DD-RSH-CAM predicts that Pd_Hf in ordered Hf0.5Zr0.5O2 [Cmmm] has a Pd–O nearest-neighbour bond length for charge -3 of 2.23 Å, an off-center distance of the Pd dopant, charge state -3 of 0.00 Å, a Pd–O nearest-neighbour bond length for charge -4 of 2.01 Å and an off-center distance of the Pd dopant, charge state -4 of 1.22 Å.